When an N vacancy near the interface of SiO2 on the polar faces of Al0.25Ga0.75N (5.8 Å into the Al0.25Ga0.75N from interface 2, the N face, (000-1), of Al0.25Ga0.75N against SiO2, at a site bonded to 2 Al + 2 Ga) is calculated with HSE06 (remark: one site in one model; a metastable level; includes a wider rearrangement of the stack; not converged with the cell's size; an unsure charge correction; this method missed its lab check; includes rebonding), the vertical level above valence band of Al0.25Ga0.75N (charge +3 to +2) is 1.95 eV, the relaxation energy after the vertical transition (charge +3 to +2) is 1.04 eV, the vertical level above valence band of Al0.25Ga0.75N (charge +2 to +3) is -0.13 eV, the relaxation energy after the vertical transition (charge +2 to +3) is 1.03 eV and the mass-weighted displacement ΔQ between the charge states (+3/+2) is 3.8 amu^½ Å.